Computed values

Pca2₁ ZrO2 with 3.12% Be on cation sites, compensated by vacancies on 1.56% of O sites, (001) thin film under +2% epitaxial strain, equal biaxial, one Zr31BeO63 SQS supercell, single-domain, Cartesian 1 along the longest lattice vector of the polar cell, 3 along +P with fluorite as the zero of polarization by r2SCAN+rVV10 → e33 (clamped-ion) 0.57 C m⁻², e33 (internal-strain contribution) -3.91 C m⁻², elastic stiffness coefficient C33, clamped-ion contribution 403 GPa
WCl5 on amorphous Al2O3 with 7.2 OH/nm², coverage 0.90 × 10¹⁴ cm⁻², molecular state by rev-vdW-DF2//r2SCAN+rVV10 (remark: not checked against measurements; one small patch, and a learned potential made the glass; the surface is metastable, as it has a lower form) → ΔE_ads (negative means binding) -1.86 eV
SiF on the Co/Si-terminated (110) surface of CoSi2 by r2SCAN+rVV10//rev-vdW-DF2 (remark: the same calculation in rev-vdW-DF2 missed its lab check) → formation energy relative to HF(g), SiH4(g) and H2(g) -2.27 eV
the intermediate in the aqueous cleavage of the Ge-O bond of GeH2(GeH3)-OH (a cluster model of germanium) by H2O2 (keeping its O-O bond), 3 further explicit waters, etchant at 1 mol/L, associative path; at this point: adduct by B3LYP-D4/C-PCM → Ge–O distance to the leaving group 1.998 Å
a free-standing (0001) film of 3 cation layers cut from wurtzite (P63mc) ZnO, 2×2 cell, with 2 × (F⁻ added on the positive face and H⁺ added on the negative face) per 36 Å² cell by r2SCAN+rVV10 (remark: not checked against measurements) → eff. coordination no., cation layer 1 from the positive-polarization side 4.3, eff. coordination no., cation layer 2 from the positive-polarization side 4.0, eff. coordination no., cation layer 3 from the positive-polarization side 3.8
gas-phase dissociation MoCl5(SMe2)⁺ → MoCl5⁺ + Me2S by ωB97M-V//ωB97X-D3(BJ) (remark: not checked against measurements; far from the other functionals; a ground state's spin is unsure) → D(0 K) 1.48 eV
W2N (I41/amd), W-site Al by optB86b-vdW on r2SCAN geometries (remark: not checked against measurements; the host's order may not be its lowest) → heat of solution of aluminum (references: bulk Al and bulk W) -0.56 eV
SrNi2P2 (I4/mmm), geometry optimized at the r²SCAN level by HSE06 → average Fermi velocity 6.69 ×10⁵ m/s
CH2CHCH2 overlayer on NiSi(010) (mixed Ni/Si termination, b < a < c), 1.16 nm² of surface per periodic cell by r2SCAN+rVV10//rev-vdW-DF2 (remark: not checked against measurements; lies above a mixture of thinner and denser layers in rev-vdW-DF2) → E_form per adsorbate (mean, 6.1 nm⁻², reference states CH4(g), H2(g)) 2.89 eV
acetic acid adsorbed on θ-TaN(0001), with a full layer of NH in the places of the next N, coverage 1.12 per nm², intact by r2SCAN+rVV10 (remark: an idealized termination) → shortest hydrogen bond donated by surface N-H groups, H···O distance 2.01 Å, largest change in O–H bond distance upon adsorption 0.024 Å, largest change in C–O bond distance upon adsorption -0.019 Å, largest change in C–H bond distance upon adsorption 0.006 Å
inward diffusion of H at the Nb(110) surface, 1.6 H atoms/nm², from its most stable site on the surface to that up to 2.15 Å deep, no tunneling by rev-vdW-DF2 + harmonic transition-state theory → decadic logarithm of the 200 °C rate coefficient in s⁻¹ 3.2, decadic logarithm of the 300 °C rate coefficient in s⁻¹ 5.0, decadic logarithm of the 400 °C rate coefficient in s⁻¹ 6.2
tetragonal PdBi2, geometry optimized at the r²SCAN level by r2SCAN (remark: without dispersion, so weakly bound layers or chains may lie too far apart; the lattice has imaginary phonons at 295 K in one or more functionals) → Sharvin conductance per unit area through the (001) plane 0.526 ×10¹⁵ S/m², Sharvin conductance per unit area through the (100) plane 0.597 ×10¹⁵ S/m², Sharvin conductance per unit area through the (110) plane 0.639 ×10¹⁵ S/m², Sharvin conductance per unit area through the (101) plane 0.603 ×10¹⁵ S/m², Sharvin conductance per unit area through the (111) plane 0.638 ×10¹⁵ S/m²